silicon, substitutional Ag dopant, charge -2, spin 1/2, about C1 symmetry, nucleus: Ag with 4 Si at 2.40 to 2.44 Å, part of the defect, 2.44 Å from the atom with the most spin
functional: DD-PBE0 on HSE06 geometries
atomic spin population (Voronoi partitioning): 0.160 electrons